Simulation summary

Compound	Symmetry	System	Method	Remark	Result
Li3PrSb2	P-3m1	(10-10) surface, 7.9 Å film	DFT-r2SCAN	-	surface energy γ 0.88 J/m²
ThCrS3	Pnma	-	SevenNet-0 (machine-learned potential)	not the ground state	E_f -1.44 eV atom⁻¹
Y4Sc3	I4/mmm	(101) surface, 10.2 Å film	DFT-r2SCAN	doubtful: it includes the strain energy of another functional's geometry	surface energy γ 1.14 J/m²
RaCuB2O5	C2	neutral B vacancy, 27-atom cell	r2SCAN+rVV10	-	net spin magnetisation per cell 4 Bohr magnetons; maximum spin magnetic moment on a single atom 0.808 Bohr magnetons
Y5PtS4	I4/mmm	neutral v_Y (next to 1 Pt and 5 S), periodic cell with 30 atoms	DFT-r2SCAN	-	average DOS within approximately ±0.4 eV of the Fermi level 0.458 states/eV per atom
Al2Nb2C3	C2/m	-	PET-OMAD-S (machine-learned potential)	-	E_f -0.03 eV atom⁻¹
MgCdS2	Pna21	(100) surface, 10.6 Å film	SCAN	-	electron affinity 3.75 eV
BaMnIrAs2(100) surface	I-4m2	7.9 Å thick layer	PBEsol+DMFT	not the ground state	largest lasting magnetic moment of any d shell in the paramagnetic regime 3.592 Bohr magnetons; maximum equal-time d-shell moment 3.726 Bohr magnetons
CaAg3Ga3	P21/m	(001) surface, 8.9 Å film	DFT-r2SCAN	-	electron work function 4.08 eV
CsRhSeS	R3m	-	DFT-r2SCAN	-	cell volume per atom 24.0 Å³/atom
CaMgS2O8	P-3m1	-	DFT-r2SCAN	doubtful	direction-averaged hole mass mh (harmonic mean) 2.603 m_0
MgRh4Zn2In	P4/mmm	neutral In_Zn (site 2 of 2), 32-atom host supercell, chemical potentials taken from the elemental phases	r2SCAN+D3(BJ)-ATM	-	formation energy -0.38 eV
Cd3HgSe2Te2	Cmm2	S_Te, 1/8 substitution	LAK	doubtful: it includes the strain energy of another functional's geometry	substitution energy -0.47 eV
Ba8AuIn2	C2/m	(001) surface, 15.1 Å film	DFT-PBEsol	-	surface energy γ 0.53 J/m²
In2Sb4S8ClF	Cm	-	r2SCAN+D3(BJ)	-	cell volume per atom 23.8 Å³/atom
Ti3Ta3C4Si2	P-3m1	-	PBEsol+DMFT	-	largest lasting magnetic moment of any d shell in the paramagnetic regime 0.053 Bohr magnetons; maximum equal-time d-shell moment 1.562 Bohr magnetons
La2NiGaSi2(010) surface	Imm2	6.3 Å thick layer	PET-OMat-S (machine-learned potential)	-	surface energy γ 1.16 J/m²
HfTiAsP	P-6m2	-	DFT-PBEsol	-	E_f -1.22 eV atom⁻¹
Sc2ZnGa(110) surface	Fm-3m	4.7 Å thick layer	DFT-HSE06	doubtful	average DOS within approximately ±0.2 eV of the Fermi level 0.802 states/eV per atom
TlSe-type InGaTe2(100) surface	I4/mcm	12.4 Å thick layer	HISS	-	computed min. direct gap 0.662 eV
2H-NbS2	P63/mmc	Ge substituting for S, 25% Ge	SCAN+rVV10	-	average DOS within approximately ±0.4 eV of the Fermi level 0.490 states/eV per atom
Ga5AlN3As3	P31m	(10-10) surface, 5.3 Å film	DFT-r2SCAN	-	computed min. direct gap 1.347 eV
VNiGe(100) surface	P21/m	10.9 Å thick layer	N12	-	electron work function 3.96 eV
ZrSnSe4	P21/m	sheet, 2-layer slab	rVV10	-	electron effective mass 0.55 m_0